Calculated properties

* amorphous InGaZnO4 (cooled at 3 K/ps), In atom (bonded to 5 O; to 6 O without the defect; 2.27 Å from the defect) at an O vacancy (charge +2; the missing O was bonded to 3 In; nearest metals In at 2.3 Å, In at 2.6 Å, In at 2.7 Å, Ga at 2.8 Å and Ga at 3.1 Å): r²SCAN (remark: such values missed their lab check, which had only other elements; a learned potential made the glass; the sign means little, as η is near 1) C_Q(¹¹⁵In) -230 MHz, η_Q 0.90